{"formula": "monoclinic ordered CdS0.6Se0.4", "sg": "Cm, no. 8", "case": "Te_S defect (site 1 of 2), substituted fraction x = 1/9", "xc": "MS-B86bl", "remark": "doubtful: it includes the strain energy of another functional's geometry", "substitution energy [eV]": 0.38}